## WGe2 [P6222]
DFT-r2SCAN results
calculated band gap: 0.00 eV

## KLaSn2O6 [I-42m]
HSE06@PBE results
calculated band gap: 3.35 eV

## bismuth indate [No. 33], (010) surface plane, 11.3 Å thick layer
DFT-HSE06 results
calculated band gap: 3.72 eV

## CdZn2S2Se [No. 160], (11-20) surface plane, 7.9 Å thick layer
DFT-HSE06 results
calculated band gap: 2.95 eV

## TiCo8 [No. 12]
PBEsol+DMFT results
calculated band gap: 0.00 eV

## Hf2NiC [No. 63], (001) surface plane, 10.1 Å thick layer
DFT-PBEsol results
calculated band gap: 0.00 eV

## Ta3VN4 [No. 187], (11-20) surface plane, 5.8 Å thick layer
DFT-r2SCAN results
calculated band gap: 0.00 eV

## Co4Ru3Ni [P-4m2]
HSE12s results
calculated band gap: 0.00 eV

## CsFe2Se3 [No. 63]
HISS results
calculated band gap: 0.00 eV

## Hf3TiP4 [No. 156], (11-20) surface plane, 3.6 Å thick layer
DFT-HSE06 results
calculated band gap: 0.00 eV

## MgGa2 [No. 139], (110) surface plane, 4.3 Å thick layer
DFT-HSE06 results
calculated band gap: 0.00 eV

## BiTeS [No. 12], (001) surface plane, 22.5 Å thick layer
DFT-HSE06 results
calculated band gap: 0.61 eV